Simulation summary

DFT-r2SCAN run on LaRh3B2 (P6/mmm) finished: electrical resistivity of a square nanowire 8 nm wide at 300 K (r2SCAN, with any SOC correction) = 18.4 micro-ohm cm, Drude momentum relaxation time of electrons at 300 K in r2SCAN, with any spin-orbit coupling correction included = 5.8 fs, electrical resistivity due to phonon scattering at 77 K in the Ziman approximation, using r2SCAN with any correction for spin-orbit interaction = 5.60 micro-ohm cm, r2SCAN plasma energy including any spin-orbit correction = 5.16 eV, relative temperature coefficient of the electron-phonon resistivity, d(ln ρ)/dT, at 300 K = 0.372 % per K, r2SCAN electrical resistivity anisotropy ratio (max/min, including any SOC correction) = 4.39
DFT-r2SCAN run on Sc3Mg13 (#38) finished: electrical resistivity of a square nanowire 8 nm wide at 300 K (r2SCAN, with any SOC correction) = 47.4 micro-ohm cm, Drude momentum relaxation time of electrons at 300 K in r2SCAN, with any spin-orbit coupling correction included = 15.4 fs, electrical resistivity due to phonon scattering at 77 K in the Ziman approximation, using r2SCAN with any correction for spin-orbit interaction = 4.55 micro-ohm cm, r2SCAN plasma energy including any spin-orbit correction = 3.12 eV, relative increase in electron-phonon resistivity with temperature at 300 K in r²SCAN (spin-orbit correction included, if any) = 0.372 % per K, resistivity anisotropy ρ_max/ρ_min = 2.04
DFT-r2SCAN run on Sc4GeS3 (#139) finished: electrical resistivity of a square nanowire 8 nm wide at 300 K (r2SCAN, with any SOC correction) = 35.4 micro-ohm cm, Drude momentum relaxation time of electrons at 300 K in r2SCAN, with any spin-orbit coupling correction included = 10.6 fs, electrical resistivity due to phonon scattering at 77 K in the Ziman approximation, using r2SCAN with any correction for spin-orbit interaction = 2.43 micro-ohm cm, r2SCAN plasma energy including any spin-orbit correction = 4.59 eV, relative increase in electron-phonon resistivity with temperature at 300 K in r²SCAN (spin-orbit correction included, if any) = 0.383 % per K, resistivity anisotropy ρ_max/ρ_min = 1.03
DFT-r2SCAN run on Ti3GeO (Cmcm), spin-orbit: if heavy finished: electrical resistivity of a square nanowire 8 nm wide at 300 K (r2SCAN, with any SOC correction) = 53.3 micro-ohm cm
DFT-r2SCAN run on ZrTi5C6 (#12) finished: electrical resistivity of a square nanowire 8 nm wide at 300 K (r2SCAN, with any SOC correction) = 46.7 micro-ohm cm, Drude momentum relaxation time of electrons at 300 K in r2SCAN, with any spin-orbit coupling correction included = 24.6 fs, phonon contribution to the electrical resistivity at 77 K (Ziman formula) = 0.58 micro-ohm cm, r2SCAN plasma energy including any spin-orbit correction = 3.65 eV, relative increase in electron-phonon resistivity with temperature at 300 K in r²SCAN (spin-orbit correction included, if any) = 0.530 % per K, r2SCAN electrical resistivity anisotropy ratio (max/min, including any SOC correction) = 1.03
DFT-r2SCAN run on 2H-silver finished: electrical resistivity of a square nanowire 8 nm wide at 300 K (r2SCAN, with any SOC correction) = 9.5 micro-ohm cm, Drude momentum relaxation time of electrons at 300 K in r2SCAN, with any spin-orbit coupling correction included = 29.3 fs, electrical resistivity due to phonon scattering at 77 K in the Ziman approximation, using r2SCAN with any correction for spin-orbit interaction = 0.38 micro-ohm cm, r2SCAN plasma energy including any spin-orbit correction = 9.25 eV, relative increase in electron-phonon resistivity with temperature at 300 K in r²SCAN (spin-orbit correction included, if any) = 0.347 % per K, r2SCAN electrical resistivity anisotropy ratio (max/min, including any SOC correction) = 1.01
DFT-r2SCAN run on ScCdIn2 (#123) finished: electrical resistivity of a square nanowire 8 nm wide at 300 K (r2SCAN, with any SOC correction) = 25.8 micro-ohm cm, Drude momentum relaxation time of electrons at 300 K in r2SCAN, with any spin-orbit coupling correction included = 17.9 fs, electrical resistivity due to phonon scattering at 77 K in the Ziman approximation, using r2SCAN with any correction for spin-orbit interaction = 1.73 micro-ohm cm, r2SCAN plasma energy including any spin-orbit correction = 5.27 eV, relative increase in electron-phonon resistivity with temperature at 300 K in r²SCAN (spin-orbit correction included, if any) = 0.355 % per K, r2SCAN electrical resistivity anisotropy ratio (max/min, including any SOC correction) = 1.09
DFT-r2SCAN run on La2GaGe2 (#12) finished: electrical resistivity of a square nanowire 8 nm wide at 300 K (r2SCAN, with any SOC correction) = 148.6 micro-ohm cm, Drude momentum relaxation time of electrons at 300 K in r2SCAN, with any spin-orbit coupling correction included = 16.5 fs, electrical resistivity due to phonon scattering at 77 K in the Ziman approximation, using r2SCAN with any correction for spin-orbit interaction = 16.06 micro-ohm cm, r2SCAN plasma energy including any spin-orbit correction = 1.84 eV, relative temperature coefficient of the electron-phonon resistivity, d(ln ρ)/dT, at 300 K = 0.351 % per K, r2SCAN electrical resistivity anisotropy ratio (max/min, including any SOC correction) = 1.81
DFT-r2SCAN run on CrB-type vanadium monoboride finished: electrical resistivity of a square nanowire 8 nm wide at 300 K (r2SCAN, with any SOC correction) = 22.4 micro-ohm cm, Drude momentum relaxation time of electrons at 300 K in r2SCAN, with any spin-orbit coupling correction included = 28.1 fs, electrical resistivity due to phonon scattering at 77 K in the Ziman approximation, using r2SCAN with any correction for spin-orbit interaction = 0.36 micro-ohm cm, r2SCAN plasma energy including any spin-orbit correction = 4.15 eV, relative increase in electron-phonon resistivity with temperature at 300 K in r²SCAN (spin-orbit correction included, if any) = 0.494 % per K, resistivity anisotropy ρ_max/ρ_min = 1.53
DFT-r2SCAN run on SrNi3Ga2 (#65), spin-orbit: if heavy finished: electrical resistivity of a square nanowire 8 nm wide at 300 K (r2SCAN, with any SOC correction) = 26.0 micro-ohm cm
DFT-r2SCAN run on Cu3BS4 (#121) finished: electrical resistivity of a square nanowire 8 nm wide at 300 K (r2SCAN, with any SOC correction) = 50.2 micro-ohm cm, Drude relaxation time at 300 K = 17.6 fs, electrical resistivity due to phonon scattering at 77 K in the Ziman approximation, using r2SCAN with any correction for spin-orbit interaction = 4.17 micro-ohm cm, plasma energy ħω_p (r2SCAN) = 2.96 eV, relative increase in electron-phonon resistivity with temperature at 300 K in r²SCAN (spin-orbit correction included, if any) = 0.400 % per K, r2SCAN electrical resistivity anisotropy ratio (max/min, including any SOC correction) = 1.33
DFT-r2SCAN run on zirconium monogermanide (#62) finished: electrical resistivity of a square nanowire 8 nm wide at 300 K (r2SCAN, with any SOC correction) = 69.9 micro-ohm cm, Drude momentum relaxation time of electrons at 300 K in r2SCAN, with any spin-orbit coupling correction included = 32.1 fs, electrical resistivity due to phonon scattering at 77 K in the Ziman approximation, using r2SCAN with any correction for spin-orbit interaction = 3.69 micro-ohm cm, r2SCAN plasma energy including any spin-orbit correction = 2.37 eV, relative increase in electron-phonon resistivity with temperature at 300 K in r²SCAN (spin-orbit correction included, if any) = 0.370 % per K, r2SCAN electrical resistivity anisotropy ratio (max/min, including any SOC correction) = 1.14